Computed values

gaseous AlH3 | rev-vdW-DF2//r2SCAN+rVV10 (remark: only r2SCAN+rVV10 has a lab check's verdict) | energy change on forming the dimer from two monomers, per dimer -1.59 eV
organosilicate glass (SiCOH) with CH2 as a quarter of its bridges (modelled as Si32C16O48H32), one HCl molecule, at one cell's bottleneck, centred 2.03 Å from the nearest atom of the undisturbed glass, closest contact H to O 1.89 Å | r2SCAN on r2SCAN+rVV10 geometries (remark: not checked against measurements; the glass is a bond-switching model; what the saddle joins is unconfirmed; the barrier is only a lower bound for its path) | E_TS − E_gas for permeation (TS: highest point of the easiest path through the glass, gas: free-gas reference state) 0.49 eV | energy barrier for diffusion along the easiest path through the glass (highest point minus lowest-energy site) 0.78 eV
amorphous InGaZnO_x (In/Ga/Zn molar ratio 5/1/6), O atom (neighbours Ga at 1.89 Å (which has 4 O), Zn at 1.90 Å (4 O), In at 2.17 Å (4 O), In at 2.36 Å (6 O); 2.44 Å from the defect) at interstitial H (charge -1; as H on metal; nearest metals Zn at 1.9 Å, In at 2.0 Å, In at 2.2 Å, Zn at 3.2 Å and Ga at 3.3 Å) | r2SCAN ΔSCF (remark: not checked against measurements; a learned potential made the glass; usually not the lowest form at this charge; without the cell's charged background, about 0.2 eV higher per unit of positive charge) | O 1s BE shift vs. mean O BE of the defect-free film 0.65 eV
Si(100)-(2×1), with one F on each dimer atom, C atom (bonded to 3 H and Si; one of 3 alike) of intact adsorbed SiMe3(NMe2), coverage 0.85 per nm² | r2SCAN on r2SCAN+rVV10 geometries | atoms-in-molecules (AIM) charge on C in the ground state -0.68 e | final-state partial charge on C from Bader analysis, including the charge of the core hole -1.40 e | adsorbate's uptake of Bader electrons in response to core ionisation (overstates the charge transfer) 0.09 | range (max − min) of C 1s shifts over like atoms in the initial-state approximation 0.30 eV
single gas-phase pair of neutral F and Sb atoms, lowest electronic state found, relative to the separate atoms | scalar-relativistic MP2 (remark: not checked against measurements) | two-body interaction energy at 0.5 Å separation 917.1 eV | two-body interaction energy at 0.6 Å separation 515.2 eV | two-body interaction energy at 0.7 Å separation 306.8 eV | two-body interaction energy at 0.8 Å separation 192.3 eV | two-body interaction energy at 0.9 Å separation 122.7 eV | two-body interaction energy at 1 Å separation 74.55 eV
3C-SiC (F-43m, #216), Mg interstitial, in the growth that favours it most, with chemical potentials relative to the elements of -0.01 eV for Mg | r2SCAN with HSE06 band edges + a hydrogenic model with r2SCAN's band mass (remark: a lower state may be missing; not checked against measurements) | formation energy at the VBM for charge state +1 4.39 eV | formation energy at the VBM for charge state 0 6.57 eV
Ta substituting for one Sc atom at a depth of 4.9 Å in Al/Sc-terminated Al3Sc(111) | rev-vdW-DF2 (remark: this method missed its lab check on pure metals) | ΔE_sub (Ta from Ta(s), Sc to Sc(s)) 0.98 eV
non-crystalline In-Ga oxide of metal composition In:Ga = 1:1, O atom (of a hydroxyl; neighbours Ga at 1.86 Å (which has 4 O), In at 2.14 Å (5 O); H at 1.038 Å; 1.04 Å from the defect) at interstitial H (charge +1; as a hydroxyl; nearest metals Ga at 2.4 Å, In at 2.7 Å, Ga at 2.8 Å, In at 2.9 Å and In at 3.1 Å) | LAK on r2SCAN geometries (remark: such values missed their lab check; a learned potential made the glass; includes a lasting rearrangement of the glass) | NQCC C_Q for ¹⁷O 5.82 MHz | electric field gradient asymmetry parameter 0.19
electron-induced heterolysis Ti(NH2)4 → Ti(NH2)3⁺ + NH2⁻ in the gas phase | r2SCAN-D4//ωB97X-D3(BJ) (remark: not checked against measurements) | thermochemical threshold at 0 K 9.30 eV
e + ZrH2Cl → H + ZrHCl+ + 2e (dissociative ionization, gas phase) | ωB97M-V//ωB97X-D3(BJ) (remark: not checked against measurements; a structure keeps a stray imaginary mode) | thermochemical threshold at 0 K 10.15 eV
Pt (Fm-3m, #225), glide on (111) with slip vector 1/2[1-10] | r2SCAN (remark: not checked against measurements) | unstable stacking fault energy γ_usf with relaxation only normal to the slip plane 440 mJ/m² | u_max/u_slip on the γ-line, with relaxation only perpendicular to the slip plane 0.5 | maximum restoring stress, relaxation along the plane normal only 5.88 GPa
the aqueous equilibrium [Fe(C3H4N2)(H2O)5]³⁺ + C3H4N2 ⇌ [Fe(C3H4N2)2(H2O)4]³⁺ + H2O, ligand, in any protonation state: pyrazole | r2SCAN-D4/SMD//B3LYP-D4 with 12 explicit outer waters (remark: the same calculation in ωB97M-V/SMD missed its lab check; the method's mean absolute error on like measurements is 1.9 log units) | log₁₀ K_bind (25 °C) 3.3
clean Si0.5Ge0.5(100)-p(2×2) with buckled dimers, Al atom (in C4H10Al; bonded to 2 C, and to Ge of the surface) of reacted AlEt3 (split into C4H10Al (on Ge) and C2H5 (on Si)), coverage 0.82 per nm² | r2SCAN on r2SCAN+rVV10 geometries (remark: one random arrangement of the alloy; other products may be lower) | atoms-in-molecules (AIM) charge on Al in the ground state 2.08 e | final-state partial charge on Al from Bader analysis, including the charge of the core hole 1.49 e | adsorbate's uptake of Bader electrons in response to core ionisation (overstates the charge transfer) 1.02
C(CHCH2)CHCHCHCH ring adsorbed on Ir(111) | r2SCAN+rVV10//rev-vdW-DF2 (remark: the same calculation in rev-vdW-DF2 missed its lab check) | formation energy (reference species: CH4(g), H2(g)) 5.54 eV
interstitial F in amorphous InGaZnO4 (cooled at 3 K/ps), at a site where it rests at charge -1 as a fluoride ion, with F bonded to Ga at 2.00 Å, Ga at 2.05 Å, Fermi level at the conduction band minimum, against ½F2 | r2SCAN (remark: a learned potential made the glass; not checked against measurements; one site in one model) | ΔE_f (charge -1) -2.90 eV
zircon-type ZrSiO4, substitutional P impurity at the Si site | DD-RSH-CAM | shortest P–O bond length, q = +1 1.52 Å | distance of the P atom from the lattice site, charge +1 0.00 Å | shortest P–O bond length, q = -1 1.55 Å | distance of the P atom from the lattice site, charge -1 1.12 Å | shortest P–O bond length, q = -2 1.55 Å | distance of the P atom from the lattice site, charge -2 1.13 Å
the product complex of the gas-phase ligand exchange Ni(CH2CHCH2)Cp + AlH3 → NiH(CH2CHCH2) + AlH2Cp, singlet | ωB97X-D3(BJ) | ΔS with respect to the free reactants at 298 K and 1 bar -139.1 J/(mol K) | Ni–Al bond length (additional bond between the reactants) 2.36 Å | Ni–Al Mayer BO (additional inter-reactant bond) 0.47 | Ni–H bond length (additional bond between the reactants) 1.54 Å | Ni–H Mayer BO (additional inter-reactant bond) 0.48 | net Hirshfeld charge on the first reactant moiety -0.03 e
polar orthorhombic HfO2 with Ce substituting for 6.25% of the cations, (001) film at -2% biaxial strain, one quasi-random Hf30Ce2O64 cell, single domain, axis 1 the long one and 3 along the polarization as counted from fluorite | r2SCAN+rVV10 (remark: not checked against measurements) | elastic constant C44 99 GPa | elastic constant C55 105 GPa | elastic constant C66 152 GPa
H_i defect in amorphous In-Ga-Zn oxide, cation ratio In:Ga:Zn = 4:2:3, mean over sites | HSE06 (remark: a learned potential made the glass; not checked against measurements; only 10 of 24 sites gave a value; a larger cell would probably lower r2SCAN's barrier at most sites) | lowest single-hop barrier from metal-bound H to hydroxyl, charge state -1 1.17 eV
gaseous InFI2 | r2SCAN+rVV10 | energy change on forming the dimer from two monomers, per dimer -2.05 eV
TiSi2 (titanium silicide) (Cmcm, #63), 0.2 at.% excess Si | RPBE + transition-state theory with r2SCAN vibrations (remark: the same calculation in r2SCAN missed its lab check on diffusion in compounds; leaves out a mechanism that could be faster; a lower path may exist) | E_a of Ti net-transport diffusivity (not tracer) at 300 °C, ∥ c 3.39 eV | log₁₀ of the c-axis Ti diffusivity for net mass transport (not the tracer diffusivity) in cm²/s at 100 °C -46.3 | log₁₀ of the c-axis Ti diffusivity for net mass transport (not the tracer diffusivity) in cm²/s at 300 °C -30.3 | log₁₀ of the c-axis Ti diffusivity for net mass transport (not the tracer diffusivity) in cm²/s at 400 °C -25.9
clean Cu(111) surface, Br atom (bonded to Zr, and to 2 Cu of the surface; one of 2 alike) of intact adsorbed ZrBr4, coverage 1.14 per nm² | PBEsol ΔSCF on r2SCAN+rVV10 geometries (remark: not checked against measurements) | Br 3d5/2 CLS vs. Zr-bonded Br in gas-phase ZrBr4 (WF of the adsorbate-free surface added) -2.12 eV
gas-phase reaction [GaMe2(OAc)]2 → 2 GaMe2(OAc) | a collision-limit estimate on ωB97M(2)//PBE0-D3(BJ) (remark: not checked against measurements) | common logarithm of an upper bound on the high-pressure-limit rate constant in s⁻¹ at 200 °C 11.4 | common logarithm of an upper bound on the high-pressure-limit rate constant in s⁻¹ at 300 °C 12.8
clean Ru(0001) surface, reaction RuCp2 → C10H9Ru* + H* (by C-H scission; RuCp2 = bis(cyclopentadienyl)ruthenium) at a full inhibitor layer of 3-hexyne (bound by hexyne → C6H9* + ½ H2; 3.2 per nm²), less one molecule per cell,, 1.57 nm² cell | rev-vdW-DF2//r2SCAN+rVV10 (remark: not checked against measurements) | energy change of reaction from isolated reactants to adsorbed products 0.47 eV